DFT results

Crystal & Case & Theory & Remark & IR intensity per cell from the dynamic dipole normal to the surface [km/mol] \\
\hline
bare Ge(001)-2×1 & band of the antisymmetric As-H stretch of AsH2 bonded to Ge (one mode per cell) at the reacting site after the step AsH3(g) → AsH2* + H* (at the two atoms of one dimer (bare Ge and bare Ge)), in-plane cell area of 2.6 nm² & GGA-PBEsol & not checked against measurements; the product may have lower forms & 3.5 \\
bare Ru(0001) surface & band of the C-O stretch of CO bonded to Ru (one mode per cell) at the reacting site after the step CoCp(CO)2 → Co(C5H5)(CO)* + CO*, in-plane cell area of 1.0 nm² & r²SCAN+rVV10 & not checked against measurements; the product may have lower forms & 120 \\